At the B2GP-PLYP-D3(BJ)//ωB97X-D3(BJ) level, the H⁻ + InBr⁺ ion-pair channel of gas-phase InHBr under electron impact (remark: not checked against measurements) shows a thermodynamic energy threshold E_thr at 0 K of 9.38 eV. At the r²SCAN-D4//ωB97X-D3(BJ) level, the gas-phase ion-pair formation e⁻ + AlMe2Br → AlMe2⁺ + Br⁻ + e⁻ (remark: not checked against measurements) shows a thermodynamic energy threshold E_thr at 0 K of 7.46 eV.